When WHf3Si4 (Pmm2) (on the lattice of WTi3Si4) is calculated with GGA-PBE, the mean distance to the nearest neighbour is 2.602 Å and the mean distance from the Hf site to its 12 nearest neighbours is 2.789 Å.
We ran r²SCAN on BiCuS₂ (#166) (at the lattice parameters of CuBiSe₂) and found that its mean distance to the nearest neighbour is 2.781 Å and its mean distance from the S site to its 6 nearest neighbours is 2.823 Å.
When Fe₃TiB₄ (#6) (at the lattice parameters of MnFe₃B₄) is calculated with GGA-PBE, the mean distance to the nearest neighbour is 1.942 Å and the mean distance from the Ti site to its 7 nearest neighbours is 2.240 Å.
When Ni3In2PBr (R3m) (+2% biaxial strain in the (0001) plane, other dimensions held) is calculated with GGA-PBEsol, the mean distance to the nearest neighbour is 2.339 Å, the shortest distance from Br to its first shell of neighbours is 2.359 Å and the longest distance from Br to its first shell of neighbours is 2.359 Å.
We ran GGA-PBE on GaAlNP (#6) (shear strain of +1.5% between the [001] and [100] directions) and found that its mean distance to the nearest neighbour is 2.060 Å, its shortest distance from Ga to its first shell of neighbours is 1.991 Å and its longest distance from Ga to its first shell of neighbours is 2.365 Å.
We ran GGA-PBEsol on HgCl₂ (corrosive sublimate) (#62) (at the lattice parameters of PbCl₂) and found that its mean distance to the nearest neighbour is 2.563 Å and its mean distance from the Hg site to its 7 nearest neighbours is 2.868 Å.
We ran GGA-PBEsol on ordered RbMg₀.₅Zn₀.₅F₃ (#123) ((001) in-plane biaxial strain of +1.5%, no out-of-plane cell relaxation) and found that its mean distance to the nearest neighbour is 2.222 Å, its shortest distance from Rb to its first shell of neighbours is 2.902 Å and its longest distance from Rb to its first shell of neighbours is 2.930 Å.
When rutile FeF2 (P42/mnm) (+3.38% shear strain between [110] and [001]) is calculated with GGA-PBE, the mean distance to the nearest neighbour is 1.995 Å, the shortest distance from F to its first shell of neighbours is 1.995 Å and the longest distance from F to its first shell of neighbours is 2.173 Å.
When ordered InSb₀.₁P₀.₃As₀.₆ (#1) (shear strain of +3% between the [001] and [100] directions) is calculated with GGA-PBEsol, the mean distance to the nearest neighbour is 2.595 Å, the shortest distance from In to its first shell of neighbours is 2.549 Å and the longest distance from In to its first shell of neighbours is 2.784 Å.
When Au2Na (Fd-3m) (on the lattice of Au2Pb) is calculated with r²SCAN, the mean distance to the nearest neighbour is 3.008 Å and the mean distance from the Na site to its 16 nearest neighbours is 3.372 Å.
We ran GGA-PBE on HfTi3O8 (P2) (+2.25% biaxial strain in the (001) plane, other dimensions held) and found that its mean distance to the nearest neighbour is 1.920 Å, its shortest distance from O to its first shell of neighbours is 1.872 Å and its longest distance from O to its first shell of neighbours is 2.254 Å.
When Ga3AlAs4 (P-4m2) (+2% biaxial strain in the (001) plane, other dimensions held) is calculated with GGA-PBEsol, the mean distance to the nearest neighbour is 2.495 Å, the shortest distance from Ga to its first shell of neighbours is 2.497 Å and the longest distance from Ga to its first shell of neighbours is 2.501 Å.
We ran GGA-PBEsol on GaSc₆N₇ (#166) (at the lattice parameters of Sc₆InN₇) and found that its mean distance to the nearest neighbour is 2.242 Å and its mean distance from the Ga site to its 6 nearest neighbours is 2.196 Å.
We ran r²SCAN on a 2D form of SnSSe and found that its mean distance to the nearest neighbour is 2.619 Å, its height between the outermost atoms is 3.196 Å, its lattice constant a is 3.757 Å, its lattice constant b is 6.492 Å and its mean distance from the Sn site to its 6 nearest neighbours is 2.646 Å.
When TiO₂ (titanium(IV) oxide) (#136) (at the lattice parameters of GeO₂) is calculated with GGA-PBE, the mean distance to the nearest neighbour is 1.918 Å and the mean distance from the Ti site to its 6 nearest neighbours is 1.919 Å.
We ran GGA-PBE on stishovite (silicon(IV) oxide) (shear strain of +1.2% between the [001] and [100] directions) and found that its mean distance to the nearest neighbour is 1.769 Å, its shortest distance from Si to its first shell of neighbours is 1.769 Å and its longest distance from Si to its first shell of neighbours is 1.837 Å.